CH3SeH on a Sn–Ge dimer of Si(100) at −1% strain
functional: PySCF (PBE-D3)
E_b (intact molecule): 0.722 eV
H-shift barrier: 0.195 eV
binding energy of the dissociated molecule: 1.89 eV
exothermicity −ΔE of adsorbate dissociation: 1.17 eV

(CH₃)(SiH₃)PH molecule on a silicon–germanium surface dimer of (100)-oriented silicon strained by +2%
functional: CCSD(T) embedded in MP2
E_b (intact molecule): 1.48 eV
H-shift barrier: 0.689 eV
binding energy of the dissociated molecule: 2.56 eV
exothermicity −ΔE of adsorbate dissociation: 1.08 eV

CF₃PH₂/Si(100) (Ge–Ge dimer site, strain ε = +2%)
functional: PySCF (PBE-D3)
E_b (intact molecule): 0.734 eV
H-shift barrier: 0.425 eV
binding energy of the dissociated molecule: 2.00 eV
exothermicity −ΔE of adsorbate dissociation: 1.26 eV